{"compound": "tetragonal Ba3LaTi4O12", "space_group": "No. 123", "system": "cesium incorporated on the barium sublattice (Cs(Ba)) (site 2 of 3), 1 in 6", "method": "r2SCAN", "a [Å]": 5.700, "lattice parameter c [Å]": 7.912, "average distance from the dopant site to its 12 nearest neighbors [Å]": 2.899, "relative variation of the volume per atom [%]": 2.034}
{"compound": "trigonal CsRb3K2As2", "space_group": "No. 156", "method": "r2SCAN", "a [Å]": 5.905, "lattice parameter c [Å]": 11.06}
{"compound": "tetragonal Sr8Pd5Au", "space_group": "No. 82", "system": "silver incorporated on the palladium sublattice (Ag(Pd)) (site 1 of 2), 10% Ag", "method": "r2SCAN", "a [Å]": 9.485, "lattice parameter c [Å]": 9.407, "average distance from the dopant site to its 8 nearest neighbors [Å]": 3.342, "relative variation of the volume per atom [%]": 1.443}
{"compound": "tetragonal La2Au3AgAl4", "space_group": "No. 115", "method": "r2SCAN", "a [Å]": 4.438, "lattice parameter c [Å]": 10.59}
{"compound": "monoclinic Hf5C4N", "space_group": "No. 12", "method": "r2SCAN", "a [Å]": 10.83, "unit-cell edge length b [Å]": 3.268, "lattice parameter c [Å]": 8.000, "mass density [g/cm³]": 12.86, "average nearest-neighbor distance [Å]": 2.297, "β (conventional cell) [degrees]": 119.5}
{"compound": "hexagonal Nb4AlC3", "space_group": "No. 194", "system": "cadmium incorporated on the niobium sublattice (Cd(Nb)) (3-fold site), 4.17% Cd", "method": "r2SCAN", "a [Å]": 3.141, "lattice parameter c [Å]": 24.46, "relative variation of the volume per atom [%]": 0.677}
{"compound": "monoclinic Co2Ge3O8", "space_group": "No. 12", "method": "HSE06", "a [Å]": 9.841, "unit-cell edge length b [Å]": 5.721, "lattice parameter c [Å]": 4.899, "mass density [g/cm³]": 5.678, "average nearest-neighbor distance [Å]": 1.888, "β (conventional cell) [degrees]": 100.5, "expt.": "Co2Ge3O8 (ordered spinel, P4332): density 5.51 g/cm³ (X-ray density)"}
{"compound": "β-Ti3Au", "system": "niobium incorporated on the gold sublattice (Nb(Au)), 1 in 8", "method": "r2SCAN", "a [Å]": 5.097, "average distance from the dopant site to its 12 nearest neighbors [Å]": 2.848, "relative variation of the volume per atom [%]": 0.756}
{"compound": "InGa3Se4Te2", "space_group": "Cm", "system": "S substituting for Te (next to 3 Ga), 8.33% S", "method": "HSE06", "a [Å]": 13.25, "unit-cell edge length b [Å]": 4.042, "lattice parameter c [Å]": 11.92, "average distance from the dopant site to its 3 nearest neighbors [Å]": 2.363, "relative variation of the volume per atom [%]": -0.936}
{"compound": "monoclinic SnGe2STe2", "space_group": "No. 6", "method": "r2SCAN", "a [Å]": 7.531, "unit-cell edge length b [Å]": 4.130, "lattice parameter c [Å]": 11.03}
{"compound": "SrP3", "space_group": "C2/m", "method": "r2SCAN", "a [Å]": 11.54, "unit-cell edge length b [Å]": 7.448, "lattice parameter c [Å]": 8.611}
{"compound": "monoclinic Sn5Ge5Si2", "space_group": "No. 6", "system": "bismuth incorporated on the germanium sublattice (Bi(Ge)) (next to 1 Ge and 3 Sn), 1 in 10", "method": "r2SCAN", "a [Å]": 7.454, "unit-cell edge length b [Å]": 4.315, "lattice parameter c [Å]": 10.51, "average distance from the dopant site to its 4 nearest neighbors [Å]": 2.861, "relative variation of the volume per atom [%]": 3.468}